DFT results

According to DFT (r2SCAN), the Ti 2p core level of B2 TiCo (space group Pm-3m) (reference: titanium, in space group 194) has a binding energy relative to the Fermi level of 453.57 eV, a XPS binding energy shift of -0.23 eV, an initial-state contribution to the binding energy shift of 0.27 eV and a final-state contribution to the core-level shift of -0.50 eV.

At the hybrid DFT (HSE06) level, the Pt 4f7/2 core level of Sr5Pt2Ag (space group I4/mcm) shows a binding energy relative to the Fermi level of 70.04 eV.

At the DFT (r2SCAN) level, Zn 2p core-level photoemission in β-brass (ZnCu) (reference: zinc, in space group 194) shows a binding energy relative to the Fermi level of 1021.64 eV, a XPS binding energy shift of -0.16 eV, an initial-state contribution to the binding energy shift of -0.22 eV and a final-state contribution to the core-level shift of 0.06 eV.

According to DFT (r2SCAN), V 2p core-level photoemission in pyrochlore V2Y2O7 (reference: vanadium, in space group 229) has a binding energy relative to the Fermi level of 513.05 eV, a XPS binding energy shift of 0.95 eV, an initial-state contribution to the binding energy shift of 1.89 eV and a final-state contribution to the core-level shift of -0.94 eV.

At the hybrid DFT (HSE06) level, Pt 4f7/2 core-level photoemission in hexagonal Pt2Si3 (space group P6_3/mmc, hexagonal) shows a binding energy relative to the Fermi level of 71.95 eV.

According to DFT (r2SCAN), Fe 2p core-level photoemission in full-Heusler AlFeCo2 (reference: LaFePO, in space group 129) has a binding energy relative to the Fermi level of 707.97 eV, a XPS binding energy shift of 1.17 eV, an initial-state contribution to the binding energy shift of 0.69 eV and a final-state contribution to the core-level shift of 0.48 eV.

At the DFT (r2SCAN) level, the Al 2p core level of AlHf4N3 (space group P63/mmc) (reference: aluminium, in space group 225) shows a binding energy relative to the Fermi level of 72.28 eV, a XPS binding energy shift of -0.42 eV, an initial-state contribution to the binding energy shift of -0.64 eV and a final-state contribution to the core-level shift of 0.22 eV.

At the hybrid DFT (HSE06) level, P 2p3/2 core-level photoemission in cubic Ru4YP12 (space group Im-3, cubic) shows a binding energy relative to the Fermi level of 128.58 eV.

At the DFT (r2SCAN) level, Sc 2p core-level photoemission in orthorhombic In4Sc3Y (space group Pmma, orthorhombic) (reference: scandium, in space group 194) shows a binding energy relative to the Fermi level of 398.44 eV, a XPS binding energy shift of 0.14 eV, an initial-state contribution to the binding energy shift of 0.50 eV and a final-state contribution to the core-level shift of -0.36 eV.

According to DFT (r2SCAN), the Si 2p core level of CaFe2Si2 (space group I4/mmm) (reference: silicon, in space group 227) has a binding energy relative to the Fermi level of 98.18 eV, a XPS binding energy shift of -0.61 eV, an initial-state contribution to the binding energy shift of -0.23 eV and a final-state contribution to the core-level shift of -0.37 eV.

At the DFT (r2SCAN) level, Pd 3d core-level photoemission in MoSi2-type PdTi2 (space group I4/mmm, tetragonal) (reference: palladium, in space group 225) shows a binding energy relative to the Fermi level of 336.89 eV, a XPS binding energy shift of 1.81 eV, an initial-state contribution to the binding energy shift of 1.41 eV and a final-state contribution to the core-level shift of 0.40 eV.

According to DFT (r2SCAN), Au 4f core-level photoemission in orthorhombic Au4LaSi2 (space group Cmmm, orthorhombic) (reference: gold, in space group 225) has a binding energy relative to the Fermi level of 84.70 eV, a XPS binding energy shift of 0.70 eV, an initial-state contribution to the binding energy shift of 0.70 eV and a final-state contribution to the core-level shift of 0.00 eV.